Simulation summary

- product complex of the gas-phase ligand exchange Co(tmeda)Cl2 + AlI3 → Co(tmeda)ClI + AlClI2, quartet; tmeda: tetramethylethylenediamine: PW6B95-D3(BJ)//ωB97X-D3(BJ) (remark: not checked against measurements) enthalpy minus the summed enthalpies of the isolated reactants, all at 298 K -160.9 kJ/mol
- reactant complex (RC) of the protolysis Ta(OH)3I2(g) + H2O(g) → Ta(OH)4I(g) + HI(g), spin singlet: PW6B95-D3(BJ)//ωB97X-D3(BJ) (remark: not checked against measurements) enthalpy minus the summed enthalpies of the isolated reactants, all at 298 K -59.5 kJ/mol
- post-reaction complex of the ligand exchange WO2Cl2 + SiH(CH3)3 → WH(O)2Cl + SiCl(CH3)3 in the gas phase, spin singlet: ωB97M-V//ωB97X-D3(BJ) (remark: not checked against measurements) enthalpy minus the summed enthalpies of the isolated reactants, all at 298 K -20.4 kJ/mol
- reactant complex of the gas-phase protolysis Ir(Me-amd)(CO)2 + HCOOH → Ir(HCOO)(CO)2 + HMe-amd, singlet; HMe-amd: N,N'-dimethylacetamidine, Me-amd: N,N'-dimethylacetamidinate: r2SCAN-D4//ωB97X-D3(BJ) (remark: not checked against measurements) enthalpy minus the summed enthalpies of the isolated reactants, all at 298 K -45.3 kJ/mol
- reactant-side complex (gas-phase ligand exchange, AlH2(C2H5) + BH3 → AlH3 + BH2CH2CH3), spin singlet: ωB97M-V//ωB97X-D3(BJ) (remark: not checked against measurements) enthalpy minus the summed enthalpies of the isolated reactants, all at 298 K -169.6 kJ/mol
- the product complex of the gas-phase protolysis GaClF2 + HCl → GaCl2F + HF, singlet: r2SCAN-D4//ωB97X-D3(BJ) (remark: not checked against measurements) enthalpy minus the summed enthalpies of the isolated reactants, all at 298 K -72.9 kJ/mol
- post-reaction complex of the ligand exchange HfF4 + SiH2I2 → HfF3I + SiH2FI in the gas phase, spin singlet: PW6B95-D3(BJ)//ωB97X-D3(BJ) (remark: not checked against measurements) enthalpy minus the summed enthalpies of the isolated reactants, all at 298 K -51.8 kJ/mol
- reactant complex of the gas-phase protolysis Mo((CH3)3CN)2(N(CH3)2)2 + CH3CH(CH3)OH → Mo(CH3CH(CH3)O)((CH3)3CN)2(N(CH3)2) + HN(CH3)2, spin singlet: r2SCAN-D4//ωB97X-D3(BJ) (remark: not checked against measurements) enthalpy minus the summed enthalpies of the isolated reactants, all at 298 K -32.6 kJ/mol
- reactant-side complex (gas-phase ligand exchange, CoCl2 + Si2H6 → CoHCl + SiH3SiH2Cl), quartet state: PW6B95-D3(BJ)//ωB97X-D3(BJ) (remark: not checked against measurements) enthalpy minus the summed enthalpies of the isolated reactants, all at 298 K -44.2 kJ/mol
- pre-reaction complex for the gas-phase abstraction reaction Ta(CH3O)5 + O → Ta(CH3O)4(HCHO) + OH, total spin 1: r2SCAN-D4//ωB97X-D3(BJ) (remark: not checked against measurements) enthalpy minus the summed enthalpies of the isolated reactants, all at 298 K -117.4 kJ/mol
- reactant complex (RC) of the protolysis HfHF3(g) + H2(g) → HfH2F2(g) + HF(g), spin singlet: PBE0-D3(BJ)//ωB97X-D3(BJ) (remark: not checked against measurements) enthalpy minus the summed enthalpies of the isolated reactants, all at 298 K -1.9 kJ/mol
- encounter complex of W(CO)5 and PH3 en route to the oxidative-addition product WH(PH2)(CO)5 in the gas phase, spin singlet: ωB97M-V//ωB97X-D3(BJ) (remark: not checked against measurements) enthalpy minus the summed enthalpies of the isolated reactants, all at 298 K -155.5 kJ/mol
- intermediate of the gas-phase silylation Hf(N(CH3)2)4 + SiH2Cl2 → Hf(N(CH3)2)3(SiHCl2) + HN(CH3)2, multiplicity = 1, with the newly formed H-N bond, the pre-existing Hf-N bond and no other reacting bond: PW6B95-D3(BJ)//ωB97X-D3(BJ) (remark: not checked against measurements) enthalpy minus the summed enthalpies of the isolated reactants, all at 298 K -13.1 kJ/mol
- post-reaction complex of the ligand exchange In(C2H5)F2 + Zn(C2H5)2 → In(C2H5)2F + Zn(C2H5)F in the gas phase, spin singlet: r2SCAN-D4//ωB97X-D3(BJ) (remark: not checked against measurements) enthalpy minus the summed enthalpies of the isolated reactants, all at 298 K -201.9 kJ/mol
- an intermediate of the gas-phase ligand exchange RuHCl(CO)3 + BH3 → RuH2(CO)3 + BH2Cl, singlet, with both the old and the new bonds: ωB97M-V//ωB97X-D3(BJ) (remark: not checked against measurements) enthalpy minus the summed enthalpies of the isolated reactants, all at 298 K -153.8 kJ/mol
- the reactant complex of the gas-phase oxidative addition RhCp(CO) + HF → RhHCpF(CO), singlet: PW6B95-D3(BJ)//ωB97X-D3(BJ) (remark: not checked against measurements) enthalpy minus the summed enthalpies of the isolated reactants, all at 298 K -29.8 kJ/mol
- reactant complex of the gas-phase oxidative addition Ru(Me-amd)2(CO) + SiH2Cl2 → Ru(Me-amd)2(SiH2Cl)Cl(CO), singlet; Me-amd: N,N'-dimethylacetamidinate: r2SCAN-D4//ωB97X-D3(BJ) (remark: not checked against measurements) enthalpy minus the summed enthalpies of the isolated reactants, all at 298 K -136.8 kJ/mol
- intermediate of the gas-phase oxidative addition Ir(EtCp)(CO) + SiH2Cl2 → IrH(SiHCl2)(EtCp)(CO), triplet state, old and new bonds both present: PW6B95-D3(BJ)//ωB97X-D3(BJ) (remark: not checked against measurements; strong spin-orbit coupling is left out) enthalpy minus the summed enthalpies of the isolated reactants, all at 298 K -27.6 kJ/mol
- intermediate in the gas-phase ligand metathesis WOF4 + TiCl4 → WOClF3 + TiCl3F, singlet state, after bond formation but before bond cleavage: PBE0-D3(BJ)//ωB97X-D3(BJ) (remark: not checked against measurements) enthalpy minus the summed enthalpies of the isolated reactants, all at 298 K -20.3 kJ/mol
- reactant complex (RC) of the protolysis W(NH2)3Cl2(g) + NH3(g) → W(NH2)4Cl(g) + HCl(g), 2S+1 = 2: PBE0-D3(BJ)//ωB97X-D3(BJ) (remark: not checked against measurements; strong spin-orbit coupling is left out) enthalpy minus the summed enthalpies of the isolated reactants, all at 298 K -69.6 kJ/mol
- product complex of the gas-phase reaction MoH2Cp2 + Si(NH2)4 → MoH2(NH2)Cp + Si(NH2)3(cyclo[CHCHCHCHCH]), singlet; second reactant: a molecular model of an amino group; surface modeled: silicon nitride: ωB97M-V//ωB97X-D3(BJ) (remark: not checked against measurements) enthalpy minus the summed enthalpies of the isolated reactants, all at 298 K 174.5 kJ/mol
- intermediate of the gas-phase ligand exchange Sc(Me-amd)3 + AlH3 → ScH(Me-amd)2 + AlH2(Me-amd), singlet, with both the old and the new bonds; Me-amd: N,N'-dimethylacetamidinate: ωB97M-V//ωB97X-D3(BJ) (remark: not checked against measurements) enthalpy minus the summed enthalpies of the isolated reactants, all at 298 K -164.7 kJ/mol
- encounter complex of Rh(CH2CHCH2)(CO) and SiHCl3 en route to the oxidative-addition product RhH(CH2CHCH2)(SiCl3)(CO) in the gas phase, spin singlet: PW6B95-D3(BJ)//ωB97X-D3(BJ) (remark: not checked against measurements) enthalpy minus the summed enthalpies of the isolated reactants, all at 298 K -101.6 kJ/mol
- RC for the gas-phase protolysis Ti(CH3CH(CH3)O)4 + CH3OH → Ti(CH3CH(CH3)O)3(CH3O) + CH3CH(CH3)OH, spin singlet: ωB97M-V//ωB97X-D3(BJ) (remark: not checked against measurements) enthalpy minus the summed enthalpies of the isolated reactants, all at 298 K -38.2 kJ/mol
- reactant-side complex (gas-phase ligand exchange, Pt(CH3)2(CO)2 + AlH3 → PtH(CH3)(CO)2 + AlH2(CH3)), spin singlet: ωB97M-V//ωB97X-D3(BJ) (remark: not checked against measurements) enthalpy minus the summed enthalpies of the isolated reactants, all at 298 K -47.2 kJ/mol
- post-reaction complex of the ligand exchange MoOCl4 + Ga(CH3)3 → MoO(CH3)Cl3 + Ga(CH3)2Cl in the gas phase, spin singlet: r2SCAN-D4//ωB97X-D3(BJ) (remark: not checked against measurements) enthalpy minus the summed enthalpies of the isolated reactants, all at 298 K -112.0 kJ/mol
- product complex of the gas-phase reaction Hf(CH3O)(MeCp)2(CH3) + SiH(NH2)3 → HfH(CH3O)(MeCp)(CH3) + Si(NH2)3(cyclo[C(CH3)CHCHCHCH]), singlet; second reactant: a molecular model of a hydride on nitride; surface modeled: silicon nitride: r2SCAN-D4//ωB97X-D3(BJ) (remark: not checked against measurements) enthalpy minus the summed enthalpies of the isolated reactants, all at 298 K 75.7 kJ/mol
- reactant-side complex in the gas-phase protolytic ligand exchange ReCl5 + (CH3)2NNH2 → Re(CH3N(CH3)NH)Cl4 + HCl, total spin 1: PBE0-D3(BJ)//ωB97X-D3(BJ) (remark: not checked against measurements; strong spin-orbit coupling is left out) enthalpy minus the summed enthalpies of the isolated reactants, all at 298 K -120.2 kJ/mol
- the reactant complex of the gas-phase protolysis Nb(CH3O)F4 + CH3OH → Nb(CH3O)2F3 + HF, singlet: ωB97M-V//ωB97X-D3(BJ) (remark: not checked against measurements) enthalpy minus the summed enthalpies of the isolated reactants, all at 298 K -90.3 kJ/mol
- reactant complex of the gas-phase protolysis Ti(N(CH3)2)2Cl2 + N2H4 → Ti(N(CH3)2)(NH2NH)Cl2 + HN(CH3)2, spin singlet: r2SCAN-D4//ωB97X-D3(BJ) (remark: not checked against measurements) enthalpy minus the summed enthalpies of the isolated reactants, all at 298 K -60.9 kJ/mol
- intermediate of the gas-phase silylation Pt(CH3)2(cod) + SiHCl3 → Pt(SiCl3)(CH3)(cod) + CH4, singlet, whose only reacting bonds are the old Pt-C and the new Pt-Si; cod: 1,5-cyclooctadiene: PW6B95-D3(BJ)//ωB97X-D3(BJ) (remark: not checked against measurements) enthalpy minus the summed enthalpies of the isolated reactants, all at 298 K -15.3 kJ/mol
- reactant complex (RC) of the protolysis AlH(CH3)2(g) + CH3CH2OH(g) → Al(CH3CH2O)(CH3)2(g) + H2(g), spin singlet: ωB97M-V//ωB97X-D3(BJ) (remark: not checked against measurements) enthalpy minus the summed enthalpies of the isolated reactants, all at 298 K -86.6 kJ/mol